Simulation summary

[r2SCAN+rVV10] polar o-Hf0.5Zr0.5O2 with 12.5% of the cations replaced by Gd and 3.12% of the O sites left vacant as compensation, coherently strained (001) film, +2% biaxial, disorder represented by one Hf14Zr14Gd4O62 quasirandom cell, single ferroelectric domain, 1-axis long, 3-axis parallel to the fluorite-referenced polarization: electronic (clamped-ion) part of the piezoelectric coefficient e33 = 0.48 C/m², ion-relaxation contribution to e33 = -2.18 C/m², clamped-ion elastic constant C33 = 395 GPa
[r2SCAN+rVV10] Y-doped wurtzite Al0.83Sc0.17N with Y on 4.17% of cation sites, cell and ions relaxed to zero stress, one Al38Sc8Y2N48 SQS cell, single ferroelectric domain: electronic (clamped-ion) part of the piezoelectric coefficient e33 = -0.50 C/m², ion-relaxation contribution to e33 = 2.46 C/m², clamped-ion elastic constant C33 = 400 GPa
[r2SCAN+rVV10] Pca2_1 ZrO2:Mo with 12.5% Mo and 6.25% charge-compensating vacancies, both on the cation sublattice, zero stress, single Zr26Mo4O64 SQS, single domain, axis 1 ∥ long axis, axis 3 ∥ P (fluorite reference) (remark: functionals disagree widely): electronic (clamped-ion) part of the piezoelectric coefficient e33 = 0.54 C/m², ion-relaxation contribution to e33 = -2.19 C/m²
[r2SCAN+rVV10] w-Al0.67Sc0.33N:(Mg,O) with Mg substituting 8.33% of cations and O substituting 8.33% of anions, cell and ions relaxed to zero stress, one Al28Sc16Mg4N44O4 SQS cell, single ferroelectric domain: electronic (clamped-ion) part of the piezoelectric coefficient e33 = -0.40 C/m², ion-relaxation contribution to e33 = 3.32 C/m², clamped-ion elastic constant C33 = 344 GPa
[r2SCAN+rVV10] polar orthorhombic (Pca21) ZrO2 with Ta on 3.12% of the cation sites and N on 1.56% of the anion sites, stress-free, one quasi-random Zr31TaO63N cell, single domain, axis 1 the long one and 3 along the polarization as counted from fluorite: electronic (clamped-ion) part of the piezoelectric coefficient e33 = 0.66 C/m², ion-relaxation contribution to e33 = -2.28 C/m², clamped-ion elastic constant C33 = 427 GPa
[r2SCAN+rVV10] polar o-Hf0.75Zr0.25O2 with 6.25% of the cations replaced by Sr and 3.12% of the O sites left vacant as compensation, zero stress, single Hf23Zr7Sr2O62 SQS, single domain, axis 1 ∥ long axis, axis 3 ∥ P (fluorite reference): electronic (clamped-ion) part of the piezoelectric coefficient e33 = 0.53 C/m², ion-relaxation contribution to e33 = -1.99 C/m², clamped-ion elastic constant C33 = 419 GPa
[r2SCAN+rVV10] polar orthorhombic (Pca21) HfO2 with Sr on 3.12% of the cation sites and compensating vacancies on 1.56% of the O sites, (111) film at +1% biaxial strain, one quasi-random Hf31SrO63 cell, single domain, axis 1 the long one and 3 along the polarization as counted from fluorite: electronic (clamped-ion) part of the piezoelectric coefficient e33 = 0.57 C/m², ion-relaxation contribution to e33 = -1.89 C/m², clamped-ion elastic constant C33 = 432 GPa
[r2SCAN+rVV10] polar o-phase of ZrO2 (Pca2_1) with Si substituting 6.25% of the cations and 3.12% of the O sites left vacant without charge compensation, zero stress, single Zr30Si2O62 SQS, single domain, axis 1 ∥ long axis, axis 3 ∥ P (fluorite reference): electronic (clamped-ion) part of the piezoelectric coefficient e33 = 0.56 C/m², ion-relaxation contribution to e33 = -1.88 C/m², clamped-ion elastic constant C33 = 433 GPa